crystal & space group & system & functional & remark & result \\
\hline
FeI3 & P-31m & - & r2SCAN+rVV10 & - & mean atomic volume 35.1 Å3/atom \\
SrPdCu4 & P-6m2, no. 187 & - & PBEsol & - & formation energy -0.18 eV atom⁻¹ \\
V6GeGa & Pm-3, no. 200 & P = 6 GPa & AM05 & - & theoretical band-gap energy 0.00 eV \\
Co2Ni & P-3m1, no. 164 & same cell size and shape as Co2Pt & PBEsol & - & average nearest-neighbour interatomic distance 2.537 Å; average Ni-site bond length (12 nearest neighbors) 2.604 Å \\
ZrSiC2 & P3m1, no. 156 & biaxially strained by +0.75% in the (0001) plane & revTPSS & - & m_h* (harmonic average over directions) 0.322 mₑ \\
PbGeSi4N8 & Pm, no. 6 & - & GFN1-xTB (tight binding) & - & mean atomic volume 12.6 Å3/atom \\
CaGeTe2O8 & R-3m & - & HSE12s & - & theoretical band-gap energy 0.00 eV \\
RbMnSe2 & I-4m2, no. 119 & - & HSE06 & - & density of states within about 0.2 eV of the Fermi energy 0.233 states/eV per atom; spin polarization near the Fermi level 100 %; max. atomic spin moment m_s 4.218 μ_B \\
tantalum diboride & R-3m, no. 166 & - & HSE06 & - & density of states within about 0.2 eV of the Fermi energy 0.092 states/eV per atom \\
MgCr5Te8 & F-43m, no. 216 & - & MACE-MPA-0 (machine-learned potential) & without LO-TO splitting & maximum zone-center phonon frequency (no LO-TO splitting) 253 cm⁻¹ \\
C7H9NO2S & P1 & +1.5% biaxial strain in the (100) plane & revM11 & - & theoretical lowest direct bandgap 10.62 eV \\
gallium(II) sulfide & P-3m1, no. 164 & - & rev-vdW-DF2 & - & VRH shear modulus G 20.97 GPa; Young's modulus (Voigt–Reuss–Hill average) 51.92 GPa; elastic modulus C11 110.0 GPa; elastic modulus C12 27.21 GPa; elastic modulus C13 11.94 GPa \\
Zn4Cd6SeSTe8 & P1, no. 1 & biaxially strained by +1% in the (001) plane & r²SCAN & - & m_h* (harmonic average over directions) 0.231 mₑ; strain-induced change in total energy 1.055 meV/atom; ⟨σ_∥⟩ (tension positive) 0.621 GPa \\
C16H10ZnN4O2 & P-1, no. 2 & P = 2 GPa & rVV10 & doubtful & average electron effective mass 4.83 mₑ \\
MgScAu4Zn2 & R-3m, no. 166 & ordered, space group R-3m, 100% unlike pairs & r²SCAN & - & mean atomic volume 17.0 Å3/atom \\
SnGe4Si7 & Cm, no. 8 & biaxially strained by -1% in the (010) plane & LDA & - & mean atomic volume 21.4 Å3/atom \\